Calculations on InAl2As3 [P3m1] (on the lattice of InAl2Sb3) with GGA-PBE yield an incompressibility of 16 GPa.